Computed values

hexagonal NF$_{3}$ in P6$_{3}$mc was studied in the Bethe-Salpeter equation for an X-ray absorption spectrum (on r2SCAN's bands), where its BSE-calculated cross-section σ at the first peak of the nitrogen K-edge NEXAFS spectrum equals 25.943 Mb.
Within the Bethe-Salpeter equation for an X-ray absorption spectrum (on r2SCAN's bands), triclinic (NO$_{2}$)BF$_{4}$ in P1 is found to have a BSE-calculated cross-section σ at the first peak of the nitrogen K-edge NEXAFS spectrum of 15.322 Mb.